{"compound": "(101̄1) La₂Sr surface", "space_group": "No. 164", "system": "15.5 Å film", "method": "hybrid DFT (HSE06)", "density of states within about 0.2 eV of the Fermi energy [states/eV per atom]": 1.252}